formula	space group	method	formation energy [eV/atom]
BaLuScO4	Cmcm	DFT (r2SCAN)	-3.59
ZrCd2Tl	P4/mmm	DFT (r2SCAN)	-0.15
La3Pt2Sn3	Cmcm	DFT-PBE	-0.98
LuW	Fd-3m, No. 227	DFT (r2SCAN)	0.50
Ca₂VO₄	I4₁/amd, No. 141	r²SCAN+U	-2.91
Rb₃Mn₂F₉	R-3m, No. 166	r²SCAN+U+rVV10	-2.94
TbIrBe₂Si	I4mm, No. 107	DFT-PBE	-0.51
ThMnPdGe₂	I-4m2, No. 119	DFT (r2SCAN)	-0.72
Ba₃SnS₄	Pm-3m, No. 221	r²SCAN+rVV10	-1.90
CaBe₃O₄	C222₁, No. 20	DFT (r2SCAN)	-2.95
Tm5Re2O12	C2/m	DFT-PBE	-2.95
Mn₃Cu₃As₂P	P-62m, No. 189	DFT (r2SCAN)	-0.27
Gd3C2Cl3	P21/m	DFT-PBE	-1.41
Zr₄MoBeSi₂	I4/mcm, No. 140	DFT (r2SCAN)	-0.56
VW2Ir4Ga	Pmm2	DFT (r2SCAN)	-0.33
KLaCo₄As₄	P4/mmm, No. 123	DFT (r2SCAN)	-0.54